Computed values

HSE06 on r2SCAN+rVV10 geometries run on zinc blende ZnO, stress-free (remark: not checked against measurements) finished: highest filled level relative to the wurtzite phase's (aligned at the anions) = 0.02 eV, lowest empty level relative to the wurtzite phase's (aligned at the anions) = -0.11 eV
HSE06 on r2SCAN+rVV10 geometries run on zincblende Al₀.₆₇Sc₀.₃₃N with 6.25% Hf and 2.08% charge-compensating vacancies on the cation sublattice, stress-free, one quasi-random Al28Sc16Hf3N48 cell (remark: not checked against measurements) finished: highest filled level relative to the wurtzite phase's (aligned at the anions) = 0.12 eV, lowest empty level relative to the wurtzite phase's (aligned at the anions) = -0.79 eV
HSE06 on r2SCAN+rVV10 geometries run on La-substituted GaN in the zinc blende structure, with a La cation site fraction of 4.17%, stress-free, one quasi-random Ga46La2N48 cell (remark: not checked against measurements) finished: highest filled level relative to the wurtzite phase's (aligned at the anions) = -0.02 eV, lowest empty level relative to the wurtzite phase's (aligned at the anions) = -0.16 eV
HSE06 on r2SCAN+rVV10 geometries run on rocksalt-structured GaN with substitutional Lu at a cation fraction of 4.17%, stress-free, one quasi-random Ga46Lu2N48 cell (remark: not checked against measurements) finished: highest filled level relative to the wurtzite phase's (aligned at the anions) = 0.28 eV, lowest empty level relative to the wurtzite phase's (aligned at the anions) = -1.19 eV
HSE06 on r2SCAN+rVV10 geometries run on rock salt GaN with Zr on 18.8% of the cation sites and compensating vacancies on 6.25% of the cation sites, stress-free, one quasi-random Ga36Zr9N48 cell (remark: not checked against measurements) finished: highest filled level relative to the wurtzite phase's (aligned at the anions) = -0.29 eV, lowest empty level relative to the wurtzite phase's (aligned at the anions) = -0.07 eV
HSE06 on r2SCAN+rVV10 geometries run on La-substituted AlN in the zinc blende structure, with a La cation site fraction of 25%, stress-free, one quasi-random Al36La12N48 cell (remark: not checked against measurements) finished: highest filled level relative to the wurtzite phase's (aligned at the anions) = -0.31 eV, lowest empty level relative to the wurtzite phase's (aligned at the anions) = 0.65 eV
HSE06 on r2SCAN+rVV10 geometries run on layered hexagonal (held flat) Al0.75Sc0.25N with Ge on 18.8% of the cation sites and compensating vacancies on 6.25% of the cation sites, stress-free, one quasi-random Al24Sc12Ge9N48 cell (remark: not checked against measurements) finished: highest filled level relative to the wurtzite phase's (aligned at the anions) = 0.49 eV, lowest empty level relative to the wurtzite phase's (aligned at the anions) = 0.10 eV
HSE06 on r2SCAN+rVV10 geometries run on rock salt Al0.67Sc0.33N with Ti on 6.25% of the cation sites and compensating vacancies on 2.08% of the cation sites, stress-free, one quasi-random Al28Sc16Ti3N48 cell (remark: not checked against measurements) finished: highest filled level relative to the wurtzite phase's (aligned at the anions) = 0.47 eV, lowest empty level relative to the wurtzite phase's (aligned at the anions) = -1.31 eV
HSE06 on r2SCAN+rVV10 geometries run on Mg-doped zincblende Al₀.₇₅Sc₀.₂₅N (18.8% cation substitution) with charge-compensating vacancies on 6.25% of the N sites, stress-free, one quasi-random Al27Sc12Mg9N45 cell (remark: not checked against measurements) finished: highest filled level relative to the wurtzite phase's (aligned at the anions) = -0.43 eV, lowest empty level relative to the wurtzite phase's (aligned at the anions) = -0.38 eV
HSE06 on r2SCAN+rVV10 geometries run on Ga-substituted Al₀.₈₃Sc₀.₁₇N in the zinc blende structure, with a Ga cation site fraction of 33.3%, stress-free, one quasi-random Al24Ga16Sc8N48 cell (remark: not checked against measurements) finished: highest filled level relative to the wurtzite phase's (aligned at the anions) = -0.15 eV, lowest empty level relative to the wurtzite phase's (aligned at the anions) = -0.37 eV
HSE06 on r2SCAN+rVV10 geometries run on Zn-doped zincblende GaN (12.5% cation substitution) with charge-compensating vacancies on 4.17% of the N sites, stress-free, one quasi-random Ga42Zn6N46 cell (remark: not checked against measurements) finished: highest filled level relative to the wurtzite phase's (aligned at the anions) = -0.04 eV, lowest empty level relative to the wurtzite phase's (aligned at the anions) = 0.00 eV
HSE06 on r2SCAN+rVV10 geometries run on Ga-doped layered hexagonal AlN (33.3% of cation sites, layers held flat), stress-free, one quasi-random Al32Ga16N48 cell (remark: not checked against measurements) finished: highest filled level relative to the wurtzite phase's (aligned at the anions) = 1.00 eV, lowest empty level relative to the wurtzite phase's (aligned at the anions) = 0.20 eV
HSE06 on r2SCAN+rVV10 geometries run on layered hexagonal Al₀.₆₇Sc₀.₃₃N (layers constrained to be planar) co-doped with 4.17% Ti on the cation sublattice and 4.17% C on the anion sublattice, stress-free, one quasi-random Al30Sc16Ti2C2N46 cell (remark: not checked against measurements) finished: highest filled level relative to the wurtzite phase's (aligned at the anions) = 0.96 eV, lowest empty level relative to the wurtzite phase's (aligned at the anions) = -0.67 eV
HSE06 on r2SCAN+rVV10 geometries run on rocksalt-structured GaN with substitutional Sc at a cation fraction of 16.7%, stress-free, one quasi-random Ga40Sc8N48 cell (remark: not checked against measurements) finished: highest filled level relative to the wurtzite phase's (aligned at the anions) = 0.45 eV, lowest empty level relative to the wurtzite phase's (aligned at the anions) = -0.43 eV
HSE06 on r2SCAN+rVV10 geometries run on Y-substituted GaN in the zinc blende structure, with an Y cation site fraction of 16.7%, stress-free, one quasi-random Ga40Y8N48 cell (remark: not checked against measurements) finished: highest filled level relative to the wurtzite phase's (aligned at the anions) = -0.05 eV, lowest empty level relative to the wurtzite phase's (aligned at the anions) = -0.13 eV
HSE06 on r2SCAN+rVV10 geometries run on layered hexagonal GaN (layers constrained to be planar) with 25% of the cations replaced by Sc atoms that fill adjacent basal planes one after another, stress-free, Ga36Sc12N48 cell (remark: not checked against measurements) finished: highest filled level relative to the wurtzite phase's (aligned at the anions) = 0.49 eV, lowest empty level relative to the wurtzite phase's (aligned at the anions) = -0.50 eV